Calculated properties

K2S5 (space group P212121)
functional: r²SCAN+rVV10 and r²SCAN
largest longitudinal component of the piezoelectric stress tensor in any direction: 0.01 C/m2
maximum longitudinal piezoelectric strain constant: 0.4 pC/N
largest piezoelectric shear constant d: 8.2 pC/N
magnitude of the hydrostatic piezoelectric coefficient d_h: 0.0 pC/N
maximum g_33 over all directions: 6.5 mV m/N
maximum thickness-mode electromechanical coupling coefficient k_t²: 0.0 %

Cu3POSe3 (space group Cm)
functional: r2SCAN
largest longitudinal component of the piezoelectric stress tensor in any direction: 0.90 C/m2
maximum longitudinal piezoelectric strain constant: 11.1 pC/N
largest piezoelectric shear constant d: 12.8 pC/N
magnitude of the hydrostatic piezoelectric coefficient d_h: 8.2 pC/N
maximum g_33 over all directions: 111 mV m/N
maximum thickness-mode electromechanical coupling coefficient k_t²: 8.2 %